First-principles data

When PbSe (Fm-3m) is measured, the electron mass is 0.3 m_e (average weighted mass). According to PBEsol, rock-salt PbSe in Fm-3m (remark: doubtful: the gap is so narrow that the bands may be inverted) has an electron effective mass of 0.11 m_0. At the rigid-ion Morse (force field) level, Ba2ZrTiO6 in Pmm2 (-1% biaxial strain in the (001) plane) (remark: doubtful) shows an E_strained − E_unstrained of 3.102 meV per atom and a mean in-plane stress (negative in compression) of -3.672 GPa. According to LDA, a free-standing 2D crystal of SnO (-1% biaxial strain in its plane) (remark: without LO-TO splitting) has a maximum zone-center phonon frequency (no LO-TO splitting) of 589 cm⁻¹. According to LDA, WC-type WN (+2.4% uniaxial strain along [1-100]) has an electronic density of states near the Fermi level (within about 0.2 eV) of 0.492 states/eV per atom, an average v_F of 7.217 10⁵ m/s and a uniaxial stress σ (positive in tension) of 12.98 GPa. At the PET-MAD-S 1.6 (machine-learned potential) level, a sheet of HfSTe (+2% biaxial strain in its plane) shows an E_strained − E_unstrained of 8.125 meV per atom and a mean normal membrane stress (tension positive) of 1.462 N/m. According to PBEsol, cubic TaN has an average v_F of 10.48 10⁵ m/s. According to HSE06@PBE, orthorhombic InGaAlP3 in Imm2, no. 44 (+2% biaxial strain in the (001) plane) has a computed band-gap energy of 2.12 eV. According to PET-OMat-S (machine-learned potential), CsCl-type FeRh (-1.5% biaxial strain in the (001) plane) (remark: without LO-TO splitting) has a maximum zone-center phonon frequency (no LO-TO splitting) of 202 cm⁻¹. At the SevenNet-l3i5 (machine-learned potential) level, trigonal Ti2HfCN2 in P3m1, no. 156 shows an elastic stiffness c44 of 157.9 GPa. At the PBE+U level, trigonal Mn2Fe2Ta2O9 in P-3c1, no. 165 shows a maximum atom-resolved spin moment of 4.590 Bohr magnetons. At the PBE level, cubic Sr2CoWS6 in Fm-3m, no. 225 (at 4 GPa) shows a maximum atom-resolved spin moment of 0.938 Bohr magnetons. According to vdW-DF-C09, cubic CuCo5S8 in F-43m, no. 216 has an electronic density of states near the Fermi level (within about 0.4 eV) of 0.588 states/eV per atom. According to rev-vdW-DF2, trigonal ordered ZrSe0.5Te1.5 in P3m1, no. 156 (at 6 GPa) has an electronic density of states near the Fermi level (within about 0.2 eV) of 0.450 states/eV per atom. At the r2SCAN level, monoclinic Ba2Bi2O5 in P2_1/c, no. 14 (-1.2% biaxial strain in the (001) plane) shows a maximum first-shell bond length around bismuth of 2.466 Å and a strain component in the direction normal to (001) of 1.163 %. According to PBE, Zr9WMn3Ni in P63/mmc has a lattice constant a of 8.686 Å and a unit-cell edge length c of 8.125 Å. At the PBE level, trigonal HfZrTaN3 in P3m1, no. 156 shows an electronic density of states near the Fermi level (within about 0.4 eV) of 0.365 states/eV per atom.